Within PBEsol, Au6In2Sn [C2/m] is found to have a lattice constant a of 4.930 Å, a lattice constant b of 16.04 Å and a lattice constant c of 4.928 Å.